First-principles data

O substituting for N (site 4 of 4) in YScN2 [Cmmm] (1 in 24) was studied in HSE06, where its computed occupied-unoccupied gap equals 0.000 eV.

Within HSE06, a neutral vacant sodium site in post-perovskite ZnNaF3 (30 atoms/cell) is found to have a computed occupied-unoccupied gap of 0.000 eV and a largest local magnetic moment (spin contribution) of 0.094 μ_B.

Within DSH, a selenium substitutional on chlorine (site 1 of 2) in rhombohedral InK2CsCl6 [No. 146] (1/18 substitution) is found to have a computed occupied-unoccupied gap of 4.265 eV, a total spin magnetic moment of the cell of 1 μ_B and a largest local magnetic moment (spin contribution) of 0.670 μ_B.

Within B1WC, a neutral Sn vacancy (next to 4 S and 2 Te) in Pb3Sn2S3Te2 [Cm] (30-atom cell) is found to have a computed occupied-unoccupied gap of 0.789 eV.

Within HSE06, a molybdenum substitutional on silicon in cubic Mg2SiO4 [No. 227] (1/8 substitution) is found to have a computed occupied-unoccupied gap of 3.622 eV, a total spin magnetic moment of the cell of 2 μ_B and a largest local magnetic moment (spin contribution) of 1.169 μ_B.

Within HSE06, a titanium substitutional on indium in chalcopyrite InAgS2 (1/10 substitution) is found to have a computed occupied-unoccupied gap of 1.218 eV, a total spin magnetic moment of the cell of 1 μ_B and a largest local magnetic moment (spin contribution) of 0.851 μ_B.

Within r2SCAN0, an antimony substitutional on sulfur (next to 4 Zn) in monoclinic Zn3Cd2S5 [No. 8] (1/15 substitution) is found to have a computed occupied-unoccupied gap of 0.000 eV.

A neutral vacant germanium site (next to 1 Ge, 1 Si and 2 Sn) in monoclinic SnGe5Si8 [No. 8] (42 atoms/cell) was studied in r2SCAN+rVV10 (remark: doubtful: the moment doesn't fit the electron count, so bands are partly filled on this k-mesh), where its computed occupied-unoccupied gap equals 0.000 eV.

Within PBEsol, a neutral Ga-on-P antisite in GaAlPSb [P2/m] (32-atom cell) is found to have a computed occupied-unoccupied gap of 0.000 eV.

A germanium substitutional on antimony (site 2 of 3) in trigonal Ga6P2AsSb3 [No. 156] (1/9 substitution) was studied in BEEF-vdW, where its computed occupied-unoccupied gap equals 0.000 eV.

Cr substituting for Ag in AgGaTe2 [I-42d] (1 in 8) was studied in PBEsol, where its computed occupied-unoccupied gap equals 0.000 eV.

Within r2SCAN+rVV10+SOC, orthorhombic Ga3InSb4 [No. 25] (remark: doubtful: the k-points may have missed a band edge, or a crossing of bands) is found to have a computed occupied-unoccupied gap of 0.023 eV.

Within PBEsol, a neutral lithium interstitial defect in rhombohedral CsClF6 [No. 148] (24 atoms/cell) is found to have a computed occupied-unoccupied gap of 0.757 eV.

Within DD-r2SCANH, a molybdenum substitutional on tin in rutile SnO2 [No. 136] (1/8 substitution) is found to have a computed occupied-unoccupied gap of 1.988 eV, a total spin magnetic moment of the cell of 1.999 μ_B and a largest local magnetic moment (spin contribution) of 1.718 μ_B.

A magnesium substitutional on indium (site 4 of 6) in orthorhombic GaIn6PAs6 [No. 44] (1/12 substitution) was studied in LDA, where its computed occupied-unoccupied gap equals 0.000 eV.

Within MS0, a neutral indium-on-phosphorus antisite defect (site 1 of 2) in trigonal In3PSb2 [No. 156] (36 atoms/cell) is found to have a computed occupied-unoccupied gap of 0.000 eV.